Simulation summary

According to WC, the (10-11) D024 ZrPd3 surface (thickness t = 9.7 Å) (remark: doubtful: it includes the strain energy of another functional's geometry) has a surface energy per unit area of 2.34 J/m2.